Computed values

crystal, system, functional, remark, "core-level Ti 2p3/2 binding energy (from the Fermi level, calibrated to one measured line) [eV]"
clean (100) surface of TiN, "surface Ti atom (bonded to 5 N, and to Cl of the adsorbate; 0.1 Å below the adsorbate-free surface's top heavy atom; one of 3 alike) beside intact adsorbed BCl3, θ = 0.86 nm⁻²", RPBE ΔSCF on r²SCAN+rVV10 geometries, "its lab check passed, but had no case like this; its calibration, in a metal, may not carry over", 454.79